DFT results

When orthorhombic In<sub>4</sub>IrLa<sub>2</sub>Pd [Amm2, no. 38] is calculated with vdW-DF-cx (remark: doubtful: it includes the strain energy of another functional's geometry), the formation energy from the elements is -0.63 eV per atom.

We ran r²SCAN+rVV10 on orthorhombic CdPbSe<sub>4</sub>Sn<sub>2</sub> [Pmmm, no. 47] and found that its mean atomic volume is 26.3 Å^3/atom.